Calculated properties

formula  case  method  remark  result
AlH* + * → Al* + H* on Pt(111), with * a surface site  -  optB88-vdW//rev-vdW-DF2  this method puts whole depositions too far uphill  ΔE$_{rxn}$ (species adsorbed separately) 0.08 eV
hydrogen-passivated (2×1) reconstruction of the germanium (001) surface, outside the reaction site  reaction GeCl3* + H* → GeCl2* + HCl(g) (elimination from an adsorbed fragment; the group's Cl leaves with the other site's H) at neighbouring atoms of two dimers in one row (Ge-GeCl3 and Ge-H), periodic surface cell, 2.56 nm²  r²SCAN+rVV10  not checked against measurements; the path's product lies well above the lowest  energy of reaction to the separated products 2.30 eV; reaction energy with products still adsorbed 2.04 eV; desorption energy of the gaseous product 0.26 eV
Si0.5Ge0.5(100)-(2×1), with one H on each dimer atom  etch step (*Ge)2(*SiH)Ge• + FNO(g) → (*Ge)2(*SiH)GeF + NO(g) (the dangling bond taking F from FNO), 1.22 nm² cell  HSE06-D3(BJ)//r²SCAN+rVV10 with a CCSD(T) cluster correction  not checked against measurements; one random arrangement of the alloy  energy change on forming the adsorbed products from the separated reactants -2.42 eV
hydroxylated anatase TiO$_2$(001), OH_t density = 4.7 nm⁻² (t = terminal)  reaction O-H* + SiH2(NEt2)2 → O-SiH2(NEt2)* + HNEt2 (first ligand exchange), periodic surface cell, 1.28 nm²  rev-vdW-DF2//r²SCAN+rVV10  not checked against measurements  reaction energy after desorption of the gaseous product, relative to the separated reactants -0.99 eV; pre-desorption reaction energy, from separated reactants to adsorbed products -1.36 eV; desorption energy of the gaseous product 0.38 eV
reaction AlH(iPr-amd)* → AlH* + iPr-amd* on Al/Cu-terminated θ-CuAl2(101)  iPr-amd: N,N'-diisopropylacetamidinate  r²SCAN+rVV10//rev-vdW-DF2  this method puts whole depositions too far uphill  ΔE$_{rxn}$ (species adsorbed separately) 0.32 eV
elementary step SiH$_3$Cl* → SiH$_2$Cl* + H* on Mo$_3$Si(110) (Si termination) with CO pre-adsorbed at 3.0 per nm²  cell cross-section 1.35 nm^2  rev-vdW-DF2  not checked against measurements  ΔE$_{rxn}$ (species adsorbed separately) 0.17 eV
Ta$_3$N$_5$ (amorphous)  reaction Ta-N + CH3OH → Ta-OCH3 + H-N of one molecule with one Ta-N bond, one representative bond of length 2.04 Å between the attacked Ta (bound to 6 N) and the departing N (bound to 4 Ta, at 99°, 112° and 127° to the bond)  rev-vdW-DF2 on r²SCAN+rVV10 geometries  the same calculation in r2SCAN+rVV10 missed its lab check on reaction energies; a learned potential made the glass; other bonds change too; the search is unsure in glasses with a metal; the molecule splits at another bond first; the attacked bond doesn't fully break  ΔE$_{rxn}$ (vs. free molecule + empty glass, negative = favourable) 0.96 eV
the reaction cyclo[CH(O)CHCHCHCH]* → (Cp)* + O* on Ir(100)  -  r²SCAN+rVV10//rev-vdW-DF2  not checked against measurements  ΔE$_{rxn}$ (species adsorbed separately) -0.75 eV